DFT results

Fe₅CoGe₆ in P2/m
functional: r²SCAN
shortest Co–Ge bond length: 2.39 angstrom
d_NN(Fe–Fe): 2.44 angstrom
shortest Fe–Ge bond length: 2.46 angstrom

CuSiO₃·H₂O dioptase
functional: r²SCAN+U
shortest H–O bond length: 0.98 angstrom
shortest Si–O bond length: 1.61 angstrom
shortest Cu–O bond length: 1.95 angstrom

TiVWAl in F4̄3m
functional: r²SCAN
shortest Ti–Al bond length: 2.70 angstrom
shortest Ti–W bond length: 2.70 angstrom
shortest V–W bond length: 2.70 angstrom

Ca₃Cu₃(AsO₄)₄ in C2
functional: r²SCAN+U
shortest As–O bond length: 1.65 angstrom
shortest Cu–O bond length: 1.90 angstrom
shortest Ca–O bond length: 2.26 angstrom

Mg₂Ag₇Al₂ in Imm2
functional: r²SCAN
shortest Ag–Al bond length: 2.63 angstrom
shortest Mg–Ag bond length: 2.76 angstrom

Tl₃Mo₁₀O₃₀ in C2/m
functional: r²SCAN+U
shortest Mo–O bond length: 1.68 angstrom
shortest Tl–O bond length: 2.64 angstrom

ZrTiSnC in P3̄m1
functional: r²SCAN
shortest Ti–C bond length: 2.17 angstrom
shortest Zr–C bond length: 2.28 angstrom
shortest Ti–Sn bond length: 2.97 angstrom

Nb₂Pd₃Se₈ in Pbam
functional: r²SCAN
shortest Pd–Se bond length: 2.44 angstrom
shortest Nb–Se bond length: 2.56 angstrom

Hf₂GeAs in P4/mmm
functional: r²SCAN
shortest Hf–As bond length: 2.70 angstrom
shortest Hf–Ge bond length: 2.70 angstrom

HfRhIrSn in I4̄m2
functional: r²SCAN
shortest Hf–Ir bond length: 2.83 angstrom
shortest Hf–Rh bond length: 2.83 angstrom
shortest Rh–Sn bond length: 2.83 angstrom

Tl₃LaY₂Te₆ in C2/m
functional: r²SCAN+rVV10
shortest Y–Te bond length: 3.09 angstrom
shortest La–Te bond length: 3.20 angstrom
shortest Tl–Te bond length: 3.39 angstrom

Co₂NiAl₄ in R3̄m
functional: r²SCAN
shortest Co–Al bond length: 2.37 angstrom
shortest Ni–Al bond length: 2.50 angstrom

ordered BaTe₀.₅Se₁.₅ in Immm
functional: r²SCAN+rVV10
shortest Te–Se bond length: 2.69 angstrom
shortest Ba–Se bond length: 3.21 angstrom

Na2PbRh2O6 in C2/m
functional: r²SCAN
shortest Rh–O bond length: 2.03 angstrom
shortest Pb–O bond length: 2.20 angstrom
shortest Na–O bond length: 2.32 angstrom

Ca5AgCl12 in C2/m
functional: r²SCAN+rVV10
shortest Ag–Cl bond length: 2.52 angstrom
shortest Ca–Cl bond length: 2.68 angstrom

ordered Rb₀.₅Li₀.₅NpTe₂ in Cmcm
functional: r²SCAN+rVV10
shortest Li–Te bond length: 2.71 angstrom
shortest Np–Te bond length: 3.14 angstrom
shortest Rb–Te bond length: 3.57 angstrom

Zr₂TcPd in Fm3̄m
functional: r²SCAN
shortest Zr–Pd bond length: 2.86 angstrom
shortest Zr–Tc bond length: 2.86 angstrom

Y₅Ru₄In in P4/mmm
functional: r²SCAN
shortest Y–Ru bond length: 2.89 angstrom
shortest Y–In bond length: 3.31 angstrom

AgNO3 in Pbca
functional: r²SCAN
shortest N–O bond length: 1.25 angstrom
shortest Ag–O bond length: 2.41 angstrom

Rb₃Mo₂Br₉ in P6₃/mmc
functional: r²SCAN+U+rVV10
shortest Mo–Br bond length: 2.56 angstrom
shortest Rb–Br bond length: 3.58 angstrom

Na₂TlAsBr₆ in R3
functional: r²SCAN+rVV10
shortest As–Br bond length: 2.64 angstrom
shortest Na–Br bond length: 2.89 angstrom
shortest Tl–Br bond length: 3.17 angstrom

C₃H₅N₅O₂ in C2/c
functional: r²SCAN+rVV10
shortest H–N bond length: 1.01 angstrom
shortest H–O bond length: 1.04 angstrom
shortest C–H bond length: 1.09 angstrom
shortest C–O bond length: 1.21 angstrom
d_NN(N–N): 1.30 angstrom
shortest C–N bond length: 1.34 angstrom

Sc₄FePd₃ in P4/mmm
functional: r²SCAN
shortest Sc–Fe bond length: 2.79 angstrom
shortest Sc–Pd bond length: 2.81 angstrom

Sc₂Mg₂Ag₂AuZn in P4̄m2
functional: r²SCAN
shortest Mg–Ag bond length: 2.88 angstrom
shortest Mg–Zn bond length: 2.88 angstrom
shortest Sc–Ag bond length: 2.88 angstrom
shortest Sc–Au bond length: 2.88 angstrom

CaGa₃ in P6₃/mmc
functional: r²SCAN
d_NN(Ga–Ga): 2.74 angstrom
shortest Ca–Ga bond length: 3.10 angstrom

CsC₁₀ in Im3̄
functional: r²SCAN
d_NN(C–C): 1.42 angstrom
shortest Cs–C bond length: 3.43 angstrom

LiTi3Cl8 in Cm
functional: r²SCAN+U+rVV10
shortest Ti–Cl bond length: 2.45 angstrom
shortest Li–Cl bond length: 2.49 angstrom

La₂ScCu₃Ge₄ in P4̄m2
functional: r²SCAN
shortest Cu–Ge bond length: 2.46 angstrom
shortest Sc–Ge bond length: 2.67 angstrom
shortest La–Ge bond length: 3.26 angstrom

Zr₃Rh₅ in Cmmm
functional: r²SCAN
shortest Zr–Rh bond length: 2.64 angstrom

IrAu₂Zn₅ in I4/mmm
functional: r²SCAN
shortest Ir–Zn bond length: 2.64 angstrom
d_NN(Zn–Zn): 2.64 angstrom
shortest Au–Zn bond length: 2.74 angstrom

Ti₂MnCoRh₂Ga₂ in P4̄m2
functional: r²SCAN
shortest Ti–Co bond length: 2.58 angstrom
shortest Ti–Rh bond length: 2.58 angstrom
shortest Co–Ga bond length: 2.59 angstrom
shortest Rh–Ga bond length: 2.59 angstrom
shortest Mn–Ga bond length: 2.64 angstrom

C8H8ClNO in Cc
functional: r²SCAN+rVV10
shortest H–N bond length: 1.03 angstrom
shortest C–H bond length: 1.08 angstrom
shortest C–O bond length: 1.23 angstrom
d_NN(C–C): 1.39 angstrom
shortest C–Cl bond length: 1.78 angstrom